First-principles data

| Crystal | Space group | Method | Remark | Result |
|---|---|---|---|---|
| hexagonal Sc3RuGa3Sn2 | #189 | DFT-r2SCAN | - | compression modulus 85 GPa |
| orthorhombic Cu2GaAl2 | #59 | DFT-r2SCAN | - | volume 14.6 Å^3/atom |
| TlFeHfS3 | Cmcm | DFT-r2SCAN | - | Fermi-level density of states 0.21 per eV per atom |
| Na3Nd2TmTe6 | C2/m | r2SCAN+rVV10 | - | enthalpy of formation -1.56 eV per atom |
| KNb2PS10 | Pca21 | r2SCAN+rVV10 | - | K 3p electron count per atom (filled states) 6.0; mean energy of the filled potassium 3p states measured from the valence band edge -14.03 eV; Nb 4d electron count per atom (filled states) 4.0; P 3p electron count per atom (filled states) 2.8; S 3p electron count per atom (filled states) 4.4; mean energy of the filled sulfur 3p states measured from the valence band edge -3.64 eV |
| cubic CaRh3C | #221 | DFT-r2SCAN | metallic, and in good metals electrons carry most of the heat | Pugh's ratio B/G 2.27; longitudinal wave velocity 5.90 km s⁻¹; shear sound velocity 3.11 km s⁻¹; v_m 3.47 km s⁻¹; Debye characteristic temperature 428 K; lower limit of lattice thermal conductivity 1.2 W/m-K |
| orthorhombic La3Ni4P4 | #71 | DFT-r2SCAN | - | ⟨q_Bader⟩(La) 1.52 e; ⟨q_Bader⟩(Ni) -0.17 e; ⟨q_Bader⟩(P) -0.97 e |
| Ti3MoAu | Cmcm | DFT-r2SCAN | - | volume-specific absorption cross-section σ_abs/V of a small sphere in H₂O (400–700 nm) 11 μm²/μm³; volume-specific absorption cross-section σ_abs/V of a small sphere in H₂O (700–1350 nm) 3.3 μm²/μm³ |